DFT results

LAK on r²SCAN geometries predicts that a Zn atom (bonded to 3 O at 1.80 to 2.04 Å) in a-InGaZnO4 (low density, 5.24 g/cc) (defect-free, quenched sample 6) (remark: such values missed their lab check; a learned potential made the glass; the sign means little, as η is near 1) has a quadrupole coupling C_Q of ⁶⁷Zn of -48.4 MHz.